DFT results

Cu$_{2}$Si (P6$_{3}$/mmc, no. 194) was studied in r²SCAN, from the Fermi surface, where its average Drude plasma frequency equals 6.37 eV.
SrNi$_{2}$Ge (P6$_{3}$/mmc, no. 194) was studied in r²SCAN, from the Fermi surface, where its average Drude plasma frequency equals 5.25 eV.
Sn$_{3}$Sb$_{4}$ (R-3m, no. 166) was studied in r²SCAN, from the Fermi surface, where its average Drude plasma frequency equals 4.48 eV.
HfF$_{3}$ (hafnium trifluoride) (Pm-3m, no. 221) was studied in r²SCAN+rVV10, from the Fermi surface, where its average Drude plasma frequency equals 3.38 eV.
LaMgSb$_{2}$ (Pbcm, no. 57) was studied in r²SCAN, from the Fermi surface, where its average Drude plasma frequency equals 3.03 eV.
SnSb2 (P4/mmm) was studied in r²SCAN+rVV10, from the Fermi surface, where its average Drude plasma frequency equals 9.77 eV.
Within r²SCAN, from the Fermi surface, HfZr$_{2}$Pd (P4/nmm, no. 129) is found to have an average Drude plasma frequency of 3.86 eV.
Ag3Hg (Pm-3m) was studied in r²SCAN, from the Fermi surface, where its average Drude plasma frequency equals 8.19 eV.